DFT results

α-cristobalite SiO₂(101) slab with single (Q3) silanols at a coverage of 4.9 nm⁻², Si atom (in Cl4HOSi2; bonded to 3 Cl and Si) of the adsorbed product of the step O-Si(SiCl3)Cl2* + H2O → O-Si(SiCl3)Cl(OH)* + HCl (earlier: Si2Cl6 binds at O-H and loses Cl as HCl; SiCl3 = trichlorosilyl), at a coverage of 0.61/nm²
functional: HSE06 ΔSCF on r2SCAN+rVV10 geometries
remark: not checked against measurements; the product may have lower forms
Si 2p3/2 binding energy shift relative to Si bonded to 3 Cl and Si in gas-phase Si₂Cl₆: -0.43 eV

(2×2)-O_hcp/Ru(0001) at θ_O = 0.25, Si atom (in Cl4Si2; bonded to 2 Cl and Si, and to O of the surface) of reacted Si2Cl6 (split into Cl4Si2 (on O and Ru) and 2 × Cl (on Ru)), at a coverage of 0.99/nm²
functional: PBEsol ΔSCF on r2SCAN+rVV10 geometries
remark: not checked against measurements; other products may be lower
ΔBE(Si 2p3/2) vs. Si bonded to 3 Cl and Si in Si₂Cl₆(g) after adding Φ of the adsorbate-free surface: -2.41 eV